First-principles data

Calculations on Y3RhAu2In3 in P-62m, no. 189 with r²SCAN yield an unscreened Drude plasma frequency ħω_p of 3.74 eV, a lowest unscreened intraband plasma energy over electric-field directions of 2.79 eV, an energy of the lowest-lying plasmon of 12.96 eV, a solar absorptivity of the opaque material of 47 %, a VLT (10 nm film) of 25 % and a hyperbolic bandwidth of 0.00 eV.

With r²SCAN, we obtain for Sr3Zn2Al9 in Immm, no. 71 an unscreened Drude plasma frequency ħω_p of 4.11 eV, a lowest unscreened intraband plasma energy over electric-field directions of 3.93 eV, an energy of the lowest-lying plasmon of 12.81 eV, a LSPR quality factor −ε′/ε″ (λ = 633 nm) of 0.17, a solar absorptivity of the opaque material of 35 % and a VLT (10 nm film) of 16 %.

Calculations on Sc2AgGe2 in P4/mbm, no. 127 with r²SCAN yield an unscreened Drude plasma frequency ħω_p of 3.68 eV, a lowest unscreened intraband plasma energy over electric-field directions of 3.41 eV, an energy of the lowest-lying plasmon of 15.61 eV, a solar absorptivity of the opaque material of 50 %, a VLT (10 nm film) of 29 % and a hyperbolic bandwidth of 0.00 eV.

Calculations on MnFe3Al2 in Cmmm, no. 65 with r²SCAN yield an unscreened Drude plasma frequency ħω_p of 3.90 eV, a lowest unscreened intraband plasma energy over electric-field directions of 3.43 eV, an energy of the lowest-lying plasmon of 18.66 eV, a LSPR quality factor −ε′/ε″ (λ = 633 nm) of 0.25, a solar absorptivity of the opaque material of 39 % and a VLT (10 nm film) of 26 %.

Calculations on Ba2In17 in R-3m, no. 166 with r²SCAN yield an unscreened Drude plasma frequency ħω_p of 4.62 eV, a lowest unscreened intraband plasma energy over electric-field directions of 4.41 eV, an energy of the lowest-lying plasmon of 10.53 eV, a LSPR quality factor −ε′/ε″ (λ = 633 nm) of 1.3, a solar absorptivity of the opaque material of 17 % and a VLT (10 nm film) of 14 %.

With r²SCAN, we obtain for LaMg2InSn in Cmcm an unscreened Drude plasma frequency ħω_p of 3.13 eV, a lowest unscreened intraband plasma energy over electric-field directions of 2.94 eV, an energy of the lowest-lying plasmon of 12.04 eV, a LSPR quality factor −ε′/ε″ (λ = 633 nm) of 0.37, a solar absorptivity of the opaque material of 36 % and a VLT (10 nm film) of 20 %.

With r²SCAN, we obtain for ordered LaMg0.5Zn0.5 in P4/mmm, no. 123 an unscreened Drude plasma frequency ħω_p of 3.45 eV, a lowest unscreened intraband plasma energy over electric-field directions of 3.21 eV, an energy of the lowest-lying plasmon of 4.90 eV, an energy width of the transparent range above the plasmon of 0.00 eV, a LSPR quality factor −ε′/ε″ (λ = 633 nm) of 0.31 and a solar absorptivity of the opaque material of 38 %.

With r²SCAN, we obtain for Nb5MoRu2 in I4/mmm, no. 139 an unscreened Drude plasma frequency ħω_p of 5.17 eV, an energy of the lowest-lying plasmon of 10.81 eV, a LSPR quality factor −ε′/ε″ (λ = 633 nm) of 0.19, a solar absorptivity of the opaque material of 33 %, a VLT (10 nm film) of 10 % and a hyperbolic bandwidth of 0.00 eV.

Calculations on Ti2CrPd in P4/mmm, no. 123 with r²SCAN yield an unscreened Drude plasma frequency ħω_p of 4.40 eV, a lowest unscreened intraband plasma energy over electric-field directions of 3.29 eV, an energy of the lowest-lying plasmon of 11.33 eV, a solar absorptivity of the opaque material of 41 %, a VLT (10 nm film) of 21 % and a hyperbolic bandwidth of 0.00 eV.

With r²SCAN, we obtain for SrGa5 in I4/mmm an unscreened Drude plasma frequency ħω_p of 4.95 eV, a lowest unscreened intraband plasma energy over electric-field directions of 1.46 eV, an energy of the lowest-lying plasmon of 13.04 eV, a LSPR quality factor −ε′/ε″ (λ = 633 nm) of 0.06, a solar absorptivity of the opaque material of 37 % and a VLT (10 nm film) of 18 %.

Calculations on SrLa2InN in P4/mmm with r2SCAN+rVV10 yield an unscreened Drude plasma frequency ħω_p of 1.99 eV, an energy of the lowest-lying plasmon of 10.65 eV, a solar absorptivity of the opaque material of 54 %, a VLT (10 nm film) of 31 %, a hyperbolic bandwidth of 0.00 eV and an average interband contribution to Im(ε) in the 800–2500 nm range of 17.

Calculations on La3IrAl3Ge2 in P-62m, no. 189 with r²SCAN yield an unscreened Drude plasma frequency ħω_p of 2.45 eV, a lowest unscreened intraband plasma energy over electric-field directions of 2.18 eV, an energy of the lowest-lying plasmon of 0.56 eV, an energy width of the transparent range above the plasmon of 0.10 eV, a solar absorptivity of the opaque material of 50 % and a VLT (10 nm film) of 19 %.

Calculations on TbPtGa in Pnma with r²SCAN yield an unscreened Drude plasma frequency ħω_p of 4.08 eV, a lowest unscreened intraband plasma energy over electric-field directions of 3.34 eV, an energy of the lowest-lying plasmon of 14.44 eV, a LSPR quality factor −ε′/ε″ (λ = 633 nm) of 0.21, a solar absorptivity of the opaque material of 41 % and a VLT (10 nm film) of 36 %.

With r²SCAN, we obtain for YPd6Cu6 in Immm an unscreened Drude plasma frequency ħω_p of 4.47 eV, a lowest unscreened intraband plasma energy over electric-field directions of 4.07 eV, an energy of the lowest-lying plasmon of 7.94 eV, a LSPR quality factor −ε′/ε″ (λ = 633 nm) of 0.28, a solar absorptivity of the opaque material of 37 % and a VLT (10 nm film) of 25 %.

Calculations on Y3RhPd2In2Sn in Amm2 with r²SCAN yield an unscreened Drude plasma frequency ħω_p of 3.37 eV, a lowest unscreened intraband plasma energy over electric-field directions of 2.71 eV, an energy of the lowest-lying plasmon of 13.12 eV, a solar absorptivity of the opaque material of 48 %, a VLT (10 nm film) of 26 % and a hyperbolic bandwidth of 0.00 eV.

With r²SCAN, we obtain for BaRuIrSi2 in I-4m2, no. 119 an unscreened Drude plasma frequency ħω_p of 3.61 eV, a lowest unscreened intraband plasma energy over electric-field directions of 3.11 eV, an energy of the lowest-lying plasmon of 13.08 eV, a solar absorptivity of the opaque material of 54 %, a VLT (10 nm film) of 36 % and a hyperbolic bandwidth of 0.04 eV.